First-principles data

With rev-vdW-DF2, we obtain for *CH₂CCHC → *CHCCHC + *H on the Al/Ru-terminated RuAl(110) facet (remark: not checked against measurements) a ΔE_rxn (species adsorbed separately) of -0.34 eV.
Calculations on Ru(acac)3(ads) → Ru(acac)2(ads) + acac(ads) on CH₃-precovered Ru(0001) (5.0 CH₃/nm²) (1.59 nm² cell, acac: acetylacetonate) with RPBE//rev-vdW-DF2 (remark: the barrier may be too high, as the path starts above the reactants' lowest state; a lower path may have been missed; the reactant is unbound in this method, so this means little) yield an ETS − EIS, with the adsorbed reactant as initial state of 1.92 eV.